DFT results

benzene adsorbed on Si(111), with one H on each top Si atom, coverage 0.87 per nm², intact | HSE06-D3//r2SCAN+rVV10 (remark: not checked against measurements) | adsorption energy E_ads (negative = exothermic): -0.43 eV
Zr(NMe2)4 adsorbed on bare In0.5Ga0.5As(110), coverage 0.51 per nm², intact | r2SCAN+rVV10 (remark: this method missed its lab check; the alloy is an ordered stand-in) | adsorption energy E_ads (negative = exothermic): -2.18 eV
SiH4 adsorbed on (CH3)3CN-precovered Mo(321) with 3.0 (CH3)3CN per nm², 1.67 nm² cell | r2SCAN+rVV10//rev-vdW-DF2 (remark: the same calculation in rev-vdW-DF2 missed its lab check on clean surfaces; the layer rearranges into a higher form than its reference, and a lower one may exist; an adsorbed state may be short-lived; it may split as it lands; the layer has a lower arrangement that the search missed; the search may have missed a lower arrangement of the layer) | E_ads (negative if bound): -1.32 eV
F2 on hydroxylated monoclinic HfO2(001) with 7.6 bridging OH per nm², coverage 0.95 per nm², intact | RPBE-D3//r2SCAN+rVV10 (remark: not checked against measurements; at best metastable, as a reacted form is lower in r2SCAN+rVV10) | adsorption energy E_ads (negative = exothermic): -0.20 eV
SiHCl3/WSi2(112) adsorption system (tetragonal phase, Si-terminated, 14.5 Si/nm² preadsorbed), 1.24 nm² cell | optB88-vdW//rev-vdW-DF2 (remark: the same calculation in rev-vdW-DF2 missed its lab check on clean surfaces; an adsorbed state may be short-lived; the search may have missed a lower arrangement of the layer) | E_ads (negative if bound): -0.52 eV | ΔΔE_ads vs. clean surface (positive = weaker binding): -0.01 eV
trisilylamine adsorbed on hydroxylated bixbyite In2O3(111), with 3.4 bridging OH per nm², coverage 0.56 per nm², intact | r2SCAN+rVV10 (remark: not checked against measurements; at best metastable, as a reacted form is lower in r2SCAN+rVV10; a bond of the surface opens) | adsorption energy E_ads (negative = exothermic): -1.50 eV
Al(C2H5)I2 adsorbed on θ-CuAl2(101) (Al/Cu-terminated) | optB88-vdW//rev-vdW-DF2 (remark: the same calculation in rev-vdW-DF2 missed its lab check; some starts fell apart, so it may be short-lived) | E_ads (negative if bound): -1.87 eV | formation energy w.r.t. Al(s) + CH4(g) + HI(g) + H2(g): -2.63 eV
Ir(C2H4)2(acac) adsorbed on Ir(111) precovered with 23.0 B per nm², 1.61 nm² cell, acac: acetylacetonate | RPBE//rev-vdW-DF2 (remark: the same calculation in rev-vdW-DF2 missed its lab check on clean surfaces; the layer has a lower arrangement that the search missed; the search may have missed a lower arrangement of the layer) | E_ads (negative if bound): -0.49 eV
CoCp2 adsorbed on chlorinated rutile TiO2(110), with 2.6 terminal Cl and 2.6 bridging Cl per nm², coverage 0.87 per nm², intact | RPBE-D3//r2SCAN+rVV10 (remark: not checked against measurements; a self-trapped state could be lower; the gap nearly closes, so it's sensitive to the cell and method; depends on the slab's thickness) | adsorption energy E_ads (negative = exothermic): -2.17 eV
SiH4 adsorbed on Si-terminated CoSi2(111) precovered with 5.4 Co per nm², 1.12 nm² cell | rev-vdW-DF2 (remark: this method missed its lab check on clean surfaces; an adsorbed state may be short-lived; it may split as it lands) | E_ads (negative if bound): -1.71 eV
CH3Br adsorbed on Si/Ti-terminated C54-TiSi2(131) (axes a < b < c) | r2SCAN+rVV10//rev-vdW-DF2 (remark: the same calculation in rev-vdW-DF2 missed its lab check) | E_ads (negative if bound): -1.06 eV | formation energy (gas-phase references: CH4, HBr, H2): -0.21 eV
iodine adatom on Si-terminated TaSi2(10-12) bearing 7.9 preadsorbed Si atoms per square nanometre, 1.53 nm² cell | optB88-vdW//rev-vdW-DF2 (remark: the same calculation in rev-vdW-DF2 missed its lab check on clean surfaces; the surface itself rearranges) | E_ads (negative if bound): -2.53 eV | ΔΔE_ads vs. clean surface (positive = weaker binding): 0.22 eV
adsorbed Cl on Cl-precovered (5.1 nm⁻²) Si-terminated PtSi(011) (cell axes ordered b < a < c), 1.58 nm² cell | rev-vdW-DF2 (remark: this method missed its lab check on clean surfaces; the surface itself rearranges; the layer rearranges into a higher form than its reference, and a lower one may exist) | E_ads (negative if bound): -2.43 eV | ΔΔE_ads vs. clean surface (positive = weaker binding): 1.39 eV
Cl2 adsorbed at the bare (110) facet of GaAs, coverage 0.74 per nm², intact | RPBE-D3//r2SCAN+rVV10 (remark: the same calculation in r2SCAN+rVV10 missed its lab check; at best metastable, as a reacted form is lower in r2SCAN+rVV10) | adsorption energy E_ads (negative = exothermic): -0.65 eV
MoOCl4 adsorbed on bare Ge(100), with buckled dimers (p(2×2)), coverage 0.78 per nm², intact | rev-vdW-DF2//r2SCAN+rVV10 (remark: the same calculation in r2SCAN+rVV10 missed its lab check; at best metastable, as a reacted form is lower in r2SCAN+rVV10) | adsorption energy E_ads (negative = exothermic): -2.17 eV
Al(CH3)3 adsorbed on Al-terminated γ-TiAl(110) precovered with 17.5 F per nm², 1.37 nm² cell | RPBE//rev-vdW-DF2 (remark: the same calculation in rev-vdW-DF2 missed its lab check on clean surfaces; the surface itself rearranges; an adsorbed state may be short-lived; the layer has a lower arrangement that the search missed; the search may have missed a lower arrangement of the layer; may include a further rebuilding of the surface) | E_ads (negative if bound): -0.30 eV
RuO4 on bare hex-La2O3(0001), coverage 0.83 per nm², intact | ωB97M-V//r2SCAN+rVV10 (remark: not checked against measurements) | adsorption energy E_ads (negative = exothermic): -0.92 eV
Si2H6 adsorbed on Si-terminated NbSi2(10-12) precovered with 16.9 Nb per nm², 1.53 nm² cell | rev-vdW-DF2 (remark: this method missed its lab check on clean surfaces; the surface itself rearranges; the layer rearranges into a lower form than its reference; an adsorbed state may be short-lived; it may split as it lands; the layer has a lower arrangement that the search missed; the layer is metastable) | E_ads (negative if bound): -2.80 eV
RuCp2 adsorbed on fluorinated monoclinic ZrO2(001), with 7.5 bridging F per nm², coverage 0.93 per nm², intact | RPBE-D3//r2SCAN+rVV10 (remark: not checked against measurements) | adsorption energy E_ads (negative = exothermic): -0.59 eV
SiH2F2 bound to the Si-terminated (210) face of HfSi (unit cell with b < c < a) | optB88-vdW//rev-vdW-DF2 (remark: the same calculation in rev-vdW-DF2 missed its lab check; some starts fell apart, so it may be short-lived) | E_ads (negative if bound): -1.30 eV | formation energy (gas-phase references: HF, SiH4, H2): -3.89 eV
AlH2Br on Al-terminated ZrAl3(110) with the ZrAl₃-type (D0₂₃) structure | RPBE//rev-vdW-DF2 (remark: the same calculation in rev-vdW-DF2 missed its lab check) | E_ads (negative if bound): -1.72 eV | formation energy (reference species: Al(s), HBr(g), H2(g)): -1.93 eV
CO adsorbed on OH-terminated amorphous Ta2O5 (4.7 OH nm⁻²), coverage 0.79 per nm², intact | r2SCAN+rVV10 (remark: not checked against measurements; one small patch, and a learned potential made the glass; the surface is metastable, as it has a lower form) | adsorption energy E_ads (negative = exothermic): -0.40 eV
Ru(EtCp)(dmpd) adsorbed on Ru(10-15) precovered with 5.9 CO per nm², 1.69 nm² cell, dmpd: 2,4-dimethylpentadienyl | r2SCAN+rVV10//rev-vdW-DF2 (remark: the same calculation in rev-vdW-DF2 missed its lab check on clean surfaces) | E_ads (negative if bound): -4.33 eV | ΔΔE_ads vs. clean surface (positive = weaker binding): 0.37 eV
MeOH adsorbed on fluorinated α-Al2O3(0001), with 5.1 terminal F and 5.1 bridging F per nm², coverage 0.73 per nm², intact | RPBE-D3//r2SCAN+rVV10 (remark: not checked against measurements; a bond of the surface opens) | adsorption energy E_ads (negative = exothermic): -1.24 eV